Simulation summary

DFT (r2SCAN) predicts that monoclinic InSn$_3$Sr$_2$ (space group Cm) has an absorption cross section per unit volume of a small sphere in water from 400 to 700 nm of 13 μm²/μm³ and an absorption cross section per unit volume of a small sphere in water from 700 to 1350 nm of 5.3 μm²/μm³.

hybrid DFT (HSE06) gives Ag2HgGeTeS3 (space group Cm) a computed energy gap of 0.8 eV.

DFT (r2SCAN) gives hexagonal In$_6$Sr$_5$ (space group P$\bar{6}$m2) a free-carrier plasma frequency of 2.73 eV, a root-mean-square Fermi velocity of 4.83 ×10⁵ m/s, a ρ$_{0λ}$ product of 34.2 ×10⁻¹⁶ Ω m², a smallest principal plasma frequency of 2.63 eV, a maximum plasma frequency of 2.77 eV and a ρλ product along the best axis of 33.5 ×10⁻¹⁶ Ω m².

r2SCAN shifted to the HSE06 gap with spin–orbit coupling predicts that monoclinic Cl$_6$PbRb$_2$Sn (space group P2$_1$/c) has a n$_∞$ of 1.99, an optical dielectric constant of 3.96, an index of refraction n for 589 nm light of 2.19, a long-wavelength Δn of 0.029, a birefringence at 589 nm of 0.029 and a threshold energy for direct absorption of 1 per micrometer of 2.17 eV.